Relaxed structures from a DFT study of interstitial C in SiC (F-43m); 3C polytype

They can include metastable forms, forms that only their symmetry keeps from distorting, and reference structures, such as a clean host or a free molecule. Many lattices were held, and may come from another functional. Learned potentials proposed many of the starting structures, and made any amorphous part.

A supercell with the defect (46 C and 45 Si atoms, charge +1, net moment 1 μB), relaxed in r2SCAN:
91
Lattice="6.535 6.535 -4.3567 -6.535 4.3567 -6.535 -6.535 4.3567 6.535" pbc="T T T"
C -1.091 10.459 -9.798
Si -2.324 11.121 -8.638
C -3.254 9.825 -7.658
C 1.082 9.79 -7.657
C -1.084 7.573 -7.598
Si -6.389 4.577 -6.604
Si -2.149 8.737 -6.552
Si -0.008 10.893 -6.552
Si -4.3 6.59 -6.542
Si 2.187 8.708 -6.535
Si -4.363 10.898 -6.534
C -3.226 7.659 -5.46
C -5.432 9.787 -5.458
C -1.079 9.812 -5.46
C -1.089 5.436 -5.434
C -5.359 5.542 -5.432
C 1.09 7.623 -5.45
C -3.267 11.983 -5.449
C -5.462 14.168 -5.407
Si -4.34 4.366 -4.366
Si -2.168 6.543 -4.359
Si -6.519 6.575 -4.352
Si -4.333 8.714 -4.361
Si -0.005 8.716 -4.361
Si -6.517 10.852 -4.362
Si -2.172 10.889 -4.362
Si 2.165 6.54 -4.346
Si -4.343 13.061 -4.343
C -1.094 3.275 -3.28
C 1.087 5.447 -3.269
C -3.266 5.454 -3.273
C -5.433 7.643 -3.265
C -1.078 7.618 -3.267
C 3.176 7.721 -3.279
C -7.621 9.795 -3.268
C -3.229 9.774 -3.269
C 1.049 9.83 -3.273
C -5.355 11.882 -3.277
C -7.622 13.501 -3.271
C -7.623 5.508 -3.238
Si 0.001 2.208 -2.204
Si -2.181 4.36 -2.193
Si 2.171 4.358 -2.192
Si -4.358 6.536 -2.184
Si 0 6.534 -2.176
Si -6.526 8.715 -2.171
Si -2.165 8.691 -2.174
Si 2.115 8.77 -2.17
Si -4.293 10.833 -2.167
Si -8.721 10.858 -2.176
Si -0.036 10.889 -2.176
Si -8.721 6.572 -2.149
Si -6.383 12.851 -2.106
C -1.094 1.141 -1.113
C -3.28 3.282 -1.105
C 1.099 3.276 -1.095
C -5.455 5.447 -1.108
C -1.086 5.428 -1.104
C -7.623 7.641 -1.078
C -3.266 7.611 -1.088
C 1.076 7.637 -1.075
C -9.802 9.796 -1.079
C -5.43 9.79 -1.077
C -1.1 9.79 -1.076
C -3.255 11.964 -1.074
Si -2.198 2.216 -0.006
Si -4.378 4.358 -0.012
Si 0.005 4.352 -0.009
Si -6.544 6.53 -0.007
Si -2.188 6.49 -0.029
Si -8.712 8.713 0.013
Si -4.36 8.692 0.004
Si -0.02 8.715 0.02
Si -6.524 10.859 0.028
Si -2.165 10.878 0.02
C -1.092 3.275 1.087
C -7.637 5.448 1.086
C -3.284 5.428 1.081
C -9.801 7.62 1.095
C -5.455 7.608 1.089
C -1.091 7.56 1.06
C -3.259 9.781 1.124
Si -2.324 8.486 2.104
Si -2.188 4.356 2.178
Si -8.714 6.528 2.181
Si -4.412 6.475 2.172
Si -6.535 8.708 2.177
C -3.284 3.279 3.276
C -5.483 5.418 3.275
C -3.353 7.528 3.281
Si -4.363 4.359 4.364

A supercell with the defect (46 C and 45 Si atoms, charge +1, net moment 1 μB), relaxed in HSE06:
91
Lattice="6.535 6.535 -4.3567 -6.535 4.3567 -6.535 -6.535 4.3567 6.535" pbc="T T T"
C -1.091 10.457 -9.797
Si -2.328 11.122 -8.636
C -3.255 9.824 -7.657
C 1.084 9.791 -7.657
C -1.083 7.574 -7.6
Si -6.384 4.578 -6.606
Si -2.148 8.737 -6.553
Si -0.007 10.893 -6.552
Si -4.299 6.591 -6.542
Si 2.187 8.708 -6.535
Si -4.364 10.898 -6.534
C 1.089 7.623 -5.451
C -3.225 7.66 -5.46
C -5.432 9.787 -5.458
C -1.079 9.813 -5.46
C -3.266 11.983 -5.45
C -1.089 5.437 -5.434
C -5.357 5.543 -5.432
C -5.46 14.167 -5.408
Si -4.339 4.366 -4.366
Si -2.168 6.543 -4.359
Si -6.52 6.574 -4.352
Si -4.333 8.714 -4.361
Si -0.005 8.716 -4.362
Si -6.517 10.853 -4.362
Si -2.172 10.889 -4.362
Si 2.164 6.541 -4.347
Si -4.342 13.06 -4.343
C -1.094 3.275 -3.28
C 1.087 5.446 -3.269
C -3.265 5.454 -3.273
C -5.433 7.643 -3.265
C -1.078 7.618 -3.267
C 3.175 7.721 -3.279
C -7.621 9.794 -3.268
C -3.228 9.773 -3.27
C 1.049 9.83 -3.273
C -5.354 11.882 -3.278
C -7.622 13.505 -3.272
C -7.624 5.507 -3.239
Si 0 2.208 -2.204
Si -2.181 4.36 -2.193
Si 2.169 4.358 -2.192
Si -4.358 6.536 -2.184
Si 0 6.534 -2.176
Si -6.526 8.715 -2.172
Si -2.165 8.69 -2.174
Si 2.114 8.77 -2.17
Si -4.293 10.833 -2.167
Si -8.72 10.859 -2.176
Si -0.037 10.889 -2.176
Si -8.72 6.572 -2.15
Si -6.379 12.85 -2.105
C -1.093 1.14 -1.111
C -3.28 3.282 -1.105
C 1.098 3.276 -1.094
C -5.454 5.447 -1.108
C -1.086 5.427 -1.104
C -7.623 7.641 -1.078
C -3.266 7.611 -1.087
C 1.076 7.636 -1.075
C -9.802 9.796 -1.08
C -5.431 9.791 -1.078
C -1.1 9.79 -1.076
C -3.255 11.964 -1.073
Si -2.197 2.215 -0.006
Si -4.378 4.358 -0.012
Si 0.005 4.352 -0.008
Si -6.544 6.53 -0.006
Si -2.187 6.49 -0.029
Si -8.712 8.714 0.013
Si -4.361 8.692 0.003
Si -0.02 8.715 0.02
Si -6.525 10.86 0.027
Si -2.165 10.878 0.02
C -1.092 3.274 1.088
C -7.637 5.448 1.086
C -3.284 5.429 1.082
C -9.8 7.62 1.095
C -5.455 7.608 1.089
C -1.092 7.56 1.061
C -3.26 9.782 1.123
Si -2.328 8.485 2.102
Si -2.188 4.356 2.178
Si -8.714 6.529 2.181
Si -4.413 6.475 2.173
Si -6.536 8.708 2.177
C -3.284 3.279 3.276
C -5.484 5.417 3.276
C -3.354 7.528 3.281
Si -4.362 4.359 4.364

A supercell with the defect (46 C and 45 Si atoms, charge +1, net moment 1 μB), relaxed in PBEsol:
91
Lattice="6.535 6.535 -4.3567 -6.535 4.3567 -6.535 -6.535 4.3567 6.535" pbc="T T T"
C -1.091 10.462 -9.798
Si -2.329 11.123 -8.635
C -3.255 9.823 -7.657
C 1.084 9.792 -7.657
C -1.086 7.574 -7.598
Si -6.383 4.578 -6.608
Si -2.148 8.739 -6.554
Si -0.006 10.893 -6.553
Si -4.297 6.592 -6.543
Si 2.187 8.708 -6.536
Si -4.363 10.897 -6.535
C 1.089 7.624 -5.451
C -3.223 7.662 -5.459
C -5.432 9.786 -5.458
C -1.078 9.814 -5.46
C -3.266 11.982 -5.451
C -1.089 5.436 -5.434
C -5.355 5.545 -5.429
C -5.461 14.165 -5.408
Si -4.339 4.366 -4.365
Si -2.168 6.544 -4.359
Si -6.52 6.573 -4.352
Si -4.333 8.714 -4.361
Si -0.005 8.716 -4.362
Si -6.517 10.854 -4.362
Si -2.172 10.889 -4.362
Si 2.165 6.54 -4.347
Si -4.342 13.06 -4.344
C -1.095 3.275 -3.28
C 1.087 5.446 -3.269
C -3.265 5.455 -3.273
C -5.433 7.644 -3.265
C -1.077 7.617 -3.267
C 3.172 7.724 -3.282
C -7.621 9.795 -3.269
C -3.226 9.772 -3.27
C 1.047 9.832 -3.274
C -5.351 11.879 -3.28
C -7.622 13.498 -3.272
C -7.621 5.508 -3.238
Si 0.002 2.208 -2.204
Si -2.181 4.361 -2.193
Si 2.17 4.358 -2.191
Si -4.358 6.537 -2.184
Si 0.001 6.534 -2.176
Si -6.526 8.716 -2.172
Si -2.164 8.689 -2.173
Si 2.112 8.772 -2.168
Si -4.291 10.831 -2.166
Si -8.721 10.859 -2.176
Si -0.04 10.888 -2.176
Si -8.721 6.573 -2.149
Si -6.377 12.849 -2.104
C -1.096 1.141 -1.113
C -3.28 3.283 -1.105
C 1.098 3.275 -1.094
C -5.454 5.448 -1.108
C -1.085 5.427 -1.104
C -7.623 7.642 -1.078
C -3.266 7.611 -1.086
C 1.076 7.636 -1.075
C -9.802 9.795 -1.079
C -5.43 9.791 -1.078
C -1.101 9.789 -1.076
C -3.255 11.965 -1.073
Si -2.198 2.214 -0.006
Si -4.379 4.358 -0.012
Si 0.004 4.351 -0.007
Si -6.544 6.53 -0.007
Si -2.188 6.489 -0.029
Si -8.712 8.714 0.013
Si -4.36 8.693 0.004
Si -0.02 8.715 0.021
Si -6.523 10.859 0.028
Si -2.166 10.877 0.021
C -1.093 3.274 1.088
C -7.638 5.45 1.086
C -3.284 5.428 1.082
C -9.801 7.62 1.095
C -5.455 7.608 1.089
C -1.09 7.559 1.059
C -3.261 9.783 1.123
Si -2.329 8.484 2.1
Si -2.188 4.356 2.178
Si -8.715 6.528 2.182
Si -4.414 6.473 2.171
Si -6.535 8.708 2.177
C -3.284 3.278 3.276
C -5.485 5.414 3.276
C -3.357 7.525 3.284
Si -4.363 4.359 4.365

A supercell with the defect (46 C and 45 Si atoms, charge +1, net moment 1 μB), relaxed in RPBE:
91
Lattice="6.535 6.535 -4.3567 -6.535 4.3567 -6.535 -6.535 4.3567 6.535" pbc="T T T"
C -1.091 10.463 -9.798
Si -2.329 11.124 -8.634
C -3.254 9.823 -7.657
C 1.083 9.792 -7.657
C -1.087 7.573 -7.597
Si -6.384 4.579 -6.608
Si -2.149 8.739 -6.553
Si -0.006 10.893 -6.552
Si -4.298 6.592 -6.543
Si 2.186 8.708 -6.536
Si -4.363 10.897 -6.535
C 1.089 7.624 -5.451
C -3.224 7.661 -5.459
C -5.431 9.786 -5.458
C -1.078 9.813 -5.46
C -3.266 11.982 -5.451
C -1.089 5.436 -5.434
C -5.355 5.544 -5.429
C -5.461 14.165 -5.408
Si -4.339 4.366 -4.365
Si -2.168 6.544 -4.359
Si -6.52 6.574 -4.352
Si -4.333 8.714 -4.361
Si -0.005 8.716 -4.362
Si -6.517 10.854 -4.363
Si -2.172 10.889 -4.362
Si 2.165 6.54 -4.348
Si -4.342 13.061 -4.344
C -1.095 3.275 -3.28
C 1.087 5.447 -3.269
C -3.265 5.455 -3.273
C -5.433 7.644 -3.265
C -1.077 7.617 -3.267
C 3.173 7.723 -3.283
C -7.621 9.795 -3.269
C -3.227 9.772 -3.27
C 1.047 9.832 -3.274
C -5.351 11.88 -3.28
C -7.622 13.496 -3.272
C -7.621 5.509 -3.237
Si 0.002 2.208 -2.204
Si -2.181 4.36 -2.193
Si 2.17 4.358 -2.191
Si -4.358 6.537 -2.184
Si 0.001 6.534 -2.176
Si -6.526 8.716 -2.171
Si -2.165 8.689 -2.173
Si 2.113 8.771 -2.168
Si -4.291 10.832 -2.166
Si -8.721 10.859 -2.176
Si -0.039 10.889 -2.176
Si -8.721 6.573 -2.149
Si -6.377 12.849 -2.103
C -1.096 1.141 -1.114
C -3.28 3.283 -1.105
C 1.098 3.275 -1.094
C -5.454 5.448 -1.108
C -1.085 5.427 -1.104
C -7.623 7.642 -1.078
C -3.266 7.611 -1.087
C 1.076 7.636 -1.075
C -9.803 9.795 -1.079
C -5.43 9.791 -1.078
C -1.101 9.789 -1.076
C -3.255 11.965 -1.073
Si -2.198 2.215 -0.006
Si -4.379 4.358 -0.012
Si 0.004 4.351 -0.008
Si -6.544 6.53 -0.007
Si -2.188 6.489 -0.029
Si -8.712 8.714 0.013
Si -4.36 8.693 0.005
Si -0.019 8.715 0.02
Si -6.523 10.859 0.028
Si -2.166 10.878 0.021
C -1.093 3.274 1.088
C -7.637 5.45 1.086
C -3.283 5.428 1.082
C -9.801 7.62 1.095
C -5.454 7.608 1.089
C -1.089 7.559 1.058
C -3.26 9.784 1.123
Si -2.329 8.484 2.099
Si -2.188 4.356 2.178
Si -8.715 6.528 2.182
Si -4.414 6.473 2.171
Si -6.535 8.708 2.177
C -3.284 3.279 3.276
C -5.485 5.415 3.276
C -3.357 7.526 3.284
Si -4.364 4.358 4.365
